Simulation summary

- cubic CeRh3 in Pm-3m: BLYP net spin moment 0.00 μB per atom
- orthorhombic VIr: optB88-vdW net spin moment 0.00 μB per atom